Calculated properties

[r²SCAN+rVV10] Tl2Hf(BO3)2 [R-3m, #166]: electron density-of-states effective mass = 5.5 mₑ, conduction-band effective DOS at room temperature = 3.2e+20 per cm³, energy of the next conduction band above the lowest one = 0.49 eV, hole effective mass = 2.2 mₑ, m*_DOS,h = 4.2 mₑ, valence band effective density of states Nv at room temperature = 2.2e+20 per cm³